DFT results

LAK + a wind-force scattering model run on Al₂Ti (Cmmm, orthorhombic), hop of a host Al atom into an adjacent Al vacancy, Al(4j) → equivalent Al site, jump distance 2.71 Å, fractional displacement (0.5, -0.15, 0), cell with a < b (remark: the same calculation in r2SCAN missed its lab check; the scattering model may not suit this case; its sign is often wrong in transition metals) finished: electron-wind coefficient K = Z*_wind ρ for current along the jump (negative for a push along the electron flow) = 29 micro-ohm cm
r²SCAN run on O interstitial in an amorphous In-Ga mixed oxide (In:Ga = 1:1 by moles of metal), site that forms a peroxide in charge state 0, with one O bonded to Ga at 2.00 Å and In at 2.16 Å and the other to In at 2.22, 2.34 and 2.53 Å (remark: a learned potential made the glass; not checked against measurements, and a related check on crystals missed; a single hole may be bound too weakly; one site in one model) finished: (0/-1) acceptor level below the conduction band = 0.30 eV, (-1/-2) double acceptor level below the conduction band = 1.03 eV, (0/-1) acceptor level above the valence band = 1.44 eV, (-1/-2) double acceptor level above the valence band = 0.71 eV